First-principles data

compound & symmetry & case & method & result \\
\hline
tetragonal MgPtPd$_2$ & P4/mmm & - & SOGGA11 & N(E) within ~0.2 eV of E$_F$ 0.959 states/eV per atom; G$_{Hill}$ 53.34 GPa; polycrystalline Young's modulus (Hill) 142.4 GPa; elastic modulus C$_{11}$ 188.3 GPa; elastic modulus C$_{12}$ 114.3 GPa; elastic modulus C$_{13}$ 124.4 GPa \\
CaMgNb2B8 & Immm & - & DFT-HSE06 & calculated electronic band gap 0.00 eV \\
Al2S2Se & Imm2 & on the lattice of Ga2S2Se & HISS & calculated smallest valence-to-conduction band gap at the same k-point 2.494 eV \\
monoclinic Ta$_2$Se$_3$ & P2$_1$/m & +2.4% equibiaxial strain in (100), other strain components zero & DFT-r2SCAN & N(E) within ~0.2 eV of E$_F$ 0.419 states/eV per atom; strain energy E$_s$ 12.63 meV atom⁻¹; mean biaxial stress (tension positive) 3.899 GPa \\